Crystal  Case  Theory  Remark  log10 of the uptake selectivity for Mo(110) over SiO2 (ratio of rates) at 250 °C  log10 of the uptake selectivity for Mo(110) over SiO2 (ratio of rates) at 400 °C  log10 of the uptake selectivity for Mo(110) over SiO2 (ratio of rates) at 550 °C
bare Mo(110) vs. a-SiO2 (4.1 OH/nm²)  initial uptake of MoO2Cl2 after the inhibitor 2,2,6,6-tetramethyl-3,5-heptanedione (enol) (100 Pa; a full layer wherever it stays), p_precursor = 10 Pa  transition-state theory on optB88-vdW//r2SCAN+rVV10 (no better than guessing on published processes)  r2SCAN+rVV10 missed its lab check on sticking probabilities; first steps on ideal surfaces, not a film's selectivity; one patch of a glass that a learned potential made; the slab has a lower form; this approach missed its lab check on selectivity; uptake on Mo(110) may be too high; uptake on SiO2 may be too low  5.7  5.4  5.2